When gaseous ZnEt2(NCMe) (name: (acetonitrile)diethylzinc) is calculated with ωB97M-V without VV10//ωB97X-D3(BJ) (remark: not checked against measurements), the orientationally averaged static electronic polarizability is 16.2 Å^3. When a Ga atom (bonded to 4 O; 3.83 Å from the defect) at interstitial H (charge -1; as a hydroxyl; nearest metals Ga at 2.4 Å, Zn at 2.6 Å, Ga at 2.6 Å, In at 2.7 Å and In at 2.9 Å) in a-InGaZnO4 (cooling rate 3 K/ps) is calculated with r²SCAN (remark: not checked against measurements; a learned potential made the glass; metals trap two of the electrons, and in HSE06 such forms are almost never as stable as charge +1; includes a lasting rearrangement of the glass; without the cell's charged background, about 0.2 eV higher per unit of positive charge; with the core hole its sign may differ), the initial-state Ga 1s binding energy relative to the average for gallium in the defect-free film is -0.27 eV and the Ga 1s binding energy shift in the initial-state approximation, relative to the same atom without the defect is -0.24 eV.